Ca2Cd3Si [R-3m] was studied in r2SCAN meta-GGA, where its theoretical E_gap equals 0.00 eV.

Cu2Zn3O5 [R3m] was studied in GGA-PBE, where its magnetic moment per atom equals 0.01 μ_B/atom.

Within RPBE, zinc blende SiSn (remark: without LO-TO splitting) is found to have an ω_max(Γ) of 329 cm⁻¹.

Within GGA-PBE, Ir₂PtNiSi₄ [No. 6] (+1.5% uniaxial strain along [001]) is found to have a theoretical E_gap of 0.00 eV.

Within GGA-PBEsol, Mn₂S₃ [No. 167] is found to have a mean density of states in a window of roughly ±0.2 eV centred on EF of 0.559 states/eV per atom and a max. atomic spin moment ms of 2.067 μB.

Within r2SCAN meta-GGA, FeCo₃ [No. 164] (P-3m1 order with 25% unlike pairs) (remark: doubtful: it includes the strain energy of another functional's geometry) is found to have a relative energy E_rel (reference: P6̄m2 ordering) of -10.40 meV per atom.

HCl [No. 107] was studied in HSE06@PBE, where its theoretical E_gap equals 6.74 eV.

Within RPBE, SrCaIrO₄ [No. 107] (remark: doubtful: it includes the strain energy of another functional's geometry) is found to have a heat of formation of -1.75 eV atom⁻¹.

Within GGA-PBE, In₂PSb [No. 156] is found to have a mean density of states in a window of roughly ±0.2 eV centred on EF of 0.053 states/eV per atom, a G_VRH of 21.79 GPa, an E_VRH of 56.26 GPa, a C11 of 74.66 GPa, a C12 of 33.33 GPa and a C13 of 23.72 GPa.

Within GGA-PBEsol, In₂Ga₃Al₃N₈ [No. 6] is found to have a theoretical smallest valence-to-conduction band gap at the same k-point of 1.096 eV.

RuPdGe₂ [No. 4] (-1.2% biaxial strain in the (001) plane) was studied in GGA-PBE, where its theoretical E_gap equals 0.00 eV.

In₂SbBi [No. 99] (+2.25% biaxial strain in the (001) plane, other dimensions held) was studied in PBE+D3(BJ), where its energy relative to the unstrained structure equals 9.389 meV per atom and its direction-averaged in-plane stress σip (positive for tension) equals 2.221 GPa.

Cu₂SnP₂Cl₂ [No. 42] (on the lattice of Cu2GeP2Cl2) was studied in WC, where its mean density of states in a window of roughly ±0.2 eV centred on EF equals 0.345 states/eV per atom.

rhombohedral Bi₂Se₃ (+1.6% biaxial strain in the (0001) plane, other dimensions held) was studied in HSE06@PBE, where its theoretical E_gap equals 0.54 eV. Experimentally, unstrained Bi2Se3 (R-3m) has a band gap of 0.3 eV (298 K).

Within r2SCAN meta-GGA, Sr₂ZrNbO₆ [No. 123] (at 16 GPa) is found to have a volume per atom of 12.7 A^3/atom.

CaYPS [No. 123] (-2.4% biaxial strain in the (100) plane) was studied in DFT-LDA, where its mean density of states in a window of roughly ±0.2 eV centred on EF equals 0.043 states/eV per atom.